Calculated properties

According to r2SCAN+SOC, yttrium replacing scandium (YSc) (6-fold site) in Sc7Cl12 (space group R-3) (on 1 of 14 sublattice sites) has a D(E) averaged from about 0.4 eV below to about 0.4 eV above EF of 0.702 states/eV per atom.
According to r2SCAN, the (100) surface of CaNi2SiAs (space group I4mm) (6.0 Å film) has a theoretical bandgap energy of 0.00 eV.
At the PBEsol level, Ca2Pd3AgSb4 (space group P-4m2) shows a D(E) averaged from about 0.4 eV below to about 0.4 eV above EF of 0.388 states/eV per atom.
At the r2SCAN level, the (001) surface of CoPt (space group P4/nmm) (7.2 Å film) shows a surface energy of 1.85 J/m^2.
At the HSE06 level, the (110) surface of PtPd3P (space group C2/m) (film thickness 10.6 Å) shows a D(E) averaged from about 0.2 eV below to about 0.2 eV above EF of 0.349 states/eV per atom.
At the HSE06 level, a neutral lithium interstitial (Li_i) in In6As5Sb (space group P-1) (supercell size: 24 atoms, reference: pure elements) (remark: doubtful: it includes the strain energy of another functional's geometry) shows a formation energy E_f of -0.74 eV.
According to PBEsol, Ni4Au3 (space group I4/mmm) has a wavenumber of the lowest-lying optical phonon at the Brillouin zone centre (negative if imaginary) of 54.35 1/cm.
At the HSE06 level, the (110) surface of Pd5Ge (space group C2/m) (film thickness 13.3 Å) shows a work function φ of 4.99 eV.
At the PET-OMat-S (machine-learned potential) level, a neutral hydrogen interstitial (H_i) in ordered Cd0.6Zn0.4S0.4Te0.6 (space group Cm) (supercell size: 30 atoms, reference: pure elements) shows a formation energy E_f of 0.69 eV.
According to HSE06, the (100) surface of KNa2P (space group Pmmn) (film thickness 9.8 Å) has a ⟨dNN⟩ of 2.919 Å, a film thickness (nucleus to nucleus) of 7.428 Å and a shortest interatomic distance of 2.726 Å.
According to r2SCAN50, a neutral Hg vacancy (site 1 of 2) in Hg3ZrSe2Cl6 (space group P21/c) (24-atom cell) (remark: doubtful) has a theoretical largest energy gap near the Fermi level of 4.846 eV.
According to HSE06, the (111) surface of La2NiGa6 (space group Fm-3m) (film thickness 10.2 Å) has a D(E) averaged from about 0.2 eV below to about 0.2 eV above EF of 0.432 states/eV per atom.